Calculated properties

a substrate-free Hf₀.₅Zr₀.₅O₂ film with a thickness of 6 cation layers, cut parallel to the (011) plane of the polar Pca21 crystal (spontaneous polarization along c, Hf/Zr/Hf/Zr plane sequence, bare slab) was studied in one-shot HSE06 on r2SCAN+rVV10 orbitals and geometries (remark: not checked against measurements), where its energy of the parent bulk crystal relative to the bulk monoclinic (P21/c) phase equals 66.1 meV per cation.

Within a collision-limit estimate on CCSD(T)//PBE0-D3(BJ), the gas-phase reaction ZnMe(OtBu) → Zn(OtBu) + Me (remark: not checked against measurements) is found to have a log10 of the upper-bound first-order rate constant (s⁻¹) in the high-pressure limit at 200 °C of -18.0, a log10 of the upper-bound first-order rate constant (s⁻¹) in the high-pressure limit at 300 °C of -11.8 and a log10 of the upper-bound first-order rate constant (s⁻¹) in the high-pressure limit at 400 °C of -7.4.

Within RPBE, the Σ43 (556)[1-10] symmetric tilt grain boundary in bcc Ta (remark: the same calculation in r2SCAN missed its lab check; a lower structure may exist; may depend on the cell's size) is found to have a σ_GB (grain boundary energy) of 1.252 J m-2.

CH₃CH₂CH₂CH₂(a) → CH₃CH₂CH₂CH(a) + H(a) on the Al-terminated (100) face of RuAl was studied in optB88-vdW//rev-vdW-DF2 (remark: the same calculation in rev-vdW-DF2 missed its lab check), where its E_a from the adsorbed reactant equals 1.95 eV.

the gas-phase ion-pair formation e⁻ + BiOCl → BiCl⁺ + O⁻ + e⁻ was studied in PBE0-D3(BJ)//ωB97X-D3(BJ) (remark: not checked against measurements), where its 0 K thermochemical limit for the reaction equals 10.09 eV.

the transition state in the aqueous oxidation of the Si-Si bond of Si(OH)3-SiH3 (a cluster model of silicon) by ClO⁻ (3 further explicit waters, etchant at 1 mol/L, one-step oxidation; at this point: 2 Si-O bonds form, Si-Si breaks and O-Cl breaks) was studied in B3LYP-D4/C-PCM, where its interatomic distance r(Si-Si) for the bond to the departing group equals 2.349 Å, its imaginary frequency (absolute value) equals 128 1/cm, its forming Si–O bond distance equals 2.299 Å and its angle between the forming bond and the leaving-group bond equals 79 degrees.

Within rev-vdW-DF2, the clean α-MoO₃(010) surface with an adsorbed W_2 cluster (most stable structure located, not reacted with the substrate) (remark: the same calculation in r2SCAN+rVV10 missed its lab check; a much lower form may have been missed) is found to have an energy per atom relative to the bulk metal of 1.29 eV and a per-atom atomization energy of the supported cluster, to free atoms and the bare surface of 7.44 eV.

Within RPBE//rev-vdW-DF2, the elementary step *IrF₆ + *BH₂ → *IrF₅ + *BH₂F on the Ir(111) surface (remark: a reactant or product has no intact minimum; further bonds break past the saddle) is found to have a reaction barrier referenced to the separately adsorbed reactants of 0.29 eV.